o-HfO2 [Pca21], silicon incorporated on the hafnium sublattice next to silicon incorporated on the hafnium sublattice by HSE06 hybrid DFT (remark: the host may rearrange around Si_Hf–Si_Hf(+2); shallow levels aren't counted) → highest stable charge state 2 e